Simulation summary

## Sc2CuAl (Fm-3m)
r²SCAN results
nearest-neighbour Sc–Al distance: 2.88 angstrom
nearest-neighbour Sc–Cu distance: 2.88 angstrom